[r2SCAN meta-GGA] Ga4Co2Mn (100) (space group P4/mmm): specific surface energy = 1.48 J m-2
[r2SCAN meta-GGA] SnLi2GeS4 (111) (space group I-42m): specific surface energy = 0.36 J m-2
[r2SCAN meta-GGA] Al2MgSiN4 (102) (space group I-42m): specific surface energy = 2.41 J m-2
[r2SCAN meta-GGA] CuTiSi (210) (space group Pnma): specific surface energy = 1.78 J m-2
[r2SCAN meta-GGA] AlFe3Sc2 (11-21) (space group P63/mmc): specific surface energy = 1.98 J m-2
[r2SCAN meta-GGA] Sr4Hf3O10 (space group I4/mmm), (110) surface: specific surface energy = 1.22 J m-2
[r2SCAN meta-GGA] VCrMgO4 (121) (space group Imma) (remark: may be polar): specific surface energy = 1.79 J m-2
[r2SCAN meta-GGA] Mn3CoSi4 (space group R3), (0001) surface: specific surface energy = 1.98 J m-2
[r2SCAN meta-GGA] NaSi2N3 (110) (space group Cmc21): specific surface energy = 1.56 J m-2
[r2SCAN meta-GGA] CrTa2B2 (221) (space group P4/mbm), no spin: specific surface energy = 3.93 J m-2
[r2SCAN meta-GGA] Fe5Si (space group P-3m1), (01-12) surface: specific surface energy = 2.28 J m-2
[r²SCAN+rVV10] ZnAlSbTe (space group P3m1), (01-18) surface (remark: may be polar): specific surface energy = 0.62 J m-2
[r²SCAN+rVV10] PtCaSb (100) (space group Pnma): specific surface energy = 1.06 J m-2
[r2SCAN meta-GGA] AlNi6Mn (331) (space group Fm-3m): specific surface energy = 2.42 J m-2
[r2SCAN meta-GGA] Ti3C (103) (space group Immm): specific surface energy = 1.97 J m-2
[r²SCAN+rVV10] SnI2Cl2 (space group C2/c), (11-1) surface: specific surface energy = 0.10 J m-2
[r2SCAN meta-GGA] Zr2HfC2 (10-1) (space group C2/c): specific surface energy = 1.81 J m-2
[r2SCAN meta-GGA] potassium bromide (KBr) (space group Pm-3m), (211) surface: specific surface energy = 0.20 J m-2
[r2SCAN meta-GGA] Pt2SmSi2 (112) (space group P4/nmm): specific surface energy = 1.34 J m-2
[r²SCAN+rVV10] lithium niobite (LiNbO2) (space group P63/mmc), (0001) surface: specific surface energy = 1.35 J m-2
[r²SCAN+rVV10] cadmium diarsenide (CdAs2) (space group I4122), (211) surface (remark: may be polar): specific surface energy = 0.79 J m-2
[r²SCAN+rVV10] lead telluride (PbTe) (space group P63/mmc), (11-24) surface: specific surface energy = 0.40 J m-2
[r²SCAN+rVV10] anorpiment (arsenic trisulfide), (001) surface: specific surface energy = 0.15 J m-2
[r²SCAN+rVV10] Sb8Se3 (01-18) (space group R-3m) (remark: perhaps lowered by a distortion): specific surface energy = 0.49 J m-2